Simulation summary

Calculations on Ca substituting for Hf in HfO2 (Pca21) (1 in 8) with GGA-PBEsol yield a substitution energy of 6.24 eV.
Calculations on a (110)-oriented Ir2O2F3 surface (C2/c) (8.7-Å-thick slab) with r²SCAN+D3(BJ) yield a density of states within about 0.2 eV of the Fermi level of 0.573 states/eV per atom.
Calculations on a substitutional Ta impurity at the Zr site (TaZr) in intermetallic Zr2TiIr2In3 (Amm2) (sublattice concentration 1/6) with HSE (remark: doubtful) yield a substitution energy of 1.36 eV.
With r²SCAN, we obtain for a neutral Au vacancy (site 1 of 4) in Mg2Au9Zn (P4/mmm) (24-atom cell) a mean outward shift of the defect site's first shell of neighbours of -0.051 Å and a largest shift of a host atom of 0.085 Å.